Computed values

LDA gives the (010) surface of Ti6RuCu5 (space group Cmm2) (6.5 Å film) a WF of 4.0 eV. r2SCAN predicts that a (100) film of V3Rh7 (about 13 Å thick ({110} on the underlying cubic axes), with Pt for the outermost Rh) has a WF of 4.4 eV. HSE06 predicts that the (001) facet of LaPb (space group I41/amd) (16.6 Å film) has a WF of 2.9 eV. HSE06 predicts that the (100) facet of ZrNbSb (space group Pnma) (14.7 Å film) has a WF of 2.9 eV. v2-sregTM predicts that the (110) surface of Pd4NiIn5 (space group P4/mmm) (9.1 Å film) has a WF of 4.5 eV. LDA predicts that the (110) facet of NiAu2Zn3 (space group P4/mmm) (8.5 Å film) has a WF of 4.7 eV. PBEsol gives the (100) facet of Ta4WC5 (space group C2/m) (18.0 Å film) a WF of 4.4 eV. HISS predicts that a (100) film of ZrS (about 9 Å thick, with Se for the outermost S) has a WF of 3.4 eV. HSE06 gives a (110) film of Y2NiIn (about 7 Å thick (on the ordered crystal's own axes)) a WF of 3.4 eV. TM predicts that a (110) film of Ca3Mg2Al (about 11 Å thick) has a WF of 3.1 eV. r2SCAN+SOC predicts that the (11-20) surface of La2Au6Al (space group P-3m1) (9.4 Å film) has a WF of 4.2 eV. PBEsol predicts that the (010) facet of TiCoNi2Al2 (space group Cmmm) (6.2 Å film) has a WF of 5.0 eV.